First-principles data

When AgTe2 in P-3m1, trigonal is calculated with r2SCAN+rVV10, the mean absorption cross section per unit volume of a small sphere in water at wavelengths from 700 to 1350 nm is 2.4 μm² per μm³ and the mean absorption cross section per unit volume of a small sphere in water at wavelengths from 400 to 700 nm is 13.2 μm² per μm³.
We ran r²SCAN on BaGe in Cmcm and found that its mean absorption cross section per unit volume of a small sphere in water at wavelengths from 700 to 1350 nm is 5.0 μm² per μm³ and its mean absorption cross section per unit volume of a small sphere in water at wavelengths from 400 to 700 nm is 11.3 μm² per μm³.
We ran r²SCAN on Sn4IrHf in P4/nbm, tetragonal and found that its mean absorption cross section per unit volume of a small sphere in water at wavelengths from 700 to 1350 nm is 5.3 μm² per μm³ and its mean absorption cross section per unit volume of a small sphere in water at wavelengths from 400 to 700 nm is 11.1 μm² per μm³.
When IrZr2 in I4/mcm, tetragonal is calculated with r2SCAN+rVV10, the mean absorption cross section per unit volume of a small sphere in water at wavelengths from 700 to 1350 nm is 5.0 μm² per μm³ and the mean absorption cross section per unit volume of a small sphere in water at wavelengths from 400 to 700 nm is 13.9 μm² per μm³.
We ran r²SCAN on PdPt2Si in I4/mcm, tetragonal and found that its mean absorption cross section per unit volume of a small sphere in water at wavelengths from 700 to 1350 nm is 4.4 μm² per μm³ and its mean absorption cross section per unit volume of a small sphere in water at wavelengths from 400 to 700 nm is 13.2 μm² per μm³.
When Sc2Ru2Rh4C in I4/mmm is calculated with r²SCAN, the mean absorption cross section per unit volume of a small sphere in water at wavelengths from 700 to 1350 nm is 4.9 μm² per μm³ and the mean absorption cross section per unit volume of a small sphere in water at wavelengths from 400 to 700 nm is 12.6 μm² per μm³.
We ran r²SCAN on AlY2 in Pnma, orthorhombic and found that its mean absorption cross section per unit volume of a small sphere in water at wavelengths from 700 to 1350 nm is 5.6 μm² per μm³ and its mean absorption cross section per unit volume of a small sphere in water at wavelengths from 400 to 700 nm is 17.8 μm² per μm³.
We ran PBE on Sn3Sb2Te3 in P4/mmm, tetragonal (wavelength: 633, thickness: 10) and found that its mean absorption cross section per unit volume of a small sphere in water at wavelengths from 700 to 1350 nm is 2.3 μm² per μm³ and its average interband ε2 from 800 to 2500 nm is 98.7.
When Pt3Al in Pm-3m is calculated with r²SCAN, the mean absorption cross section per unit volume of a small sphere in water at wavelengths from 700 to 1350 nm is 3.5 μm² per μm³ and the mean absorption cross section per unit volume of a small sphere in water at wavelengths from 400 to 700 nm is 8.9 μm² per μm³.
When CuZr2Sb3 in P-4m2, tetragonal is calculated with r2SCAN+rVV10, the mean absorption cross section per unit volume of a small sphere in water at wavelengths from 700 to 1350 nm is 5.6 μm² per μm³ and the mean absorption cross section per unit volume of a small sphere in water at wavelengths from 400 to 700 nm is 12.8 μm² per μm³.
When Re2WZr in Fm-3m, cubic is calculated with r²SCAN, the mean absorption cross section per unit volume of a small sphere in water at wavelengths from 700 to 1350 nm is 2.1 μm² per μm³ and the mean absorption cross section per unit volume of a small sphere in water at wavelengths from 400 to 700 nm is 9.0 μm² per μm³.
When Cd4Pd5Si in P4/mmm, tetragonal (wavelength: 633, thickness: 10) is calculated with PBEsol, the mean absorption cross section per unit volume of a small sphere in water at wavelengths from 700 to 1350 nm is 4.5 μm² per μm³ and the average interband ε2 from 800 to 2500 nm is 38.0.
We ran r²SCAN on SnGa2Mg5 in P4/mmm, tetragonal and found that its mean absorption cross section per unit volume of a small sphere in water at wavelengths from 700 to 1350 nm is 2.4 μm² per μm³ and its mean absorption cross section per unit volume of a small sphere in water at wavelengths from 400 to 700 nm is 9.2 μm² per μm³.